zinc-blende AlAs [F-43m], Te on As's site next to interstitial H, charge 0, C3v symmetry / r²SCAN / bond length H-Al (at the defect, 64-site cell, one k-point) 1.670 Å / net spin moment 0 μB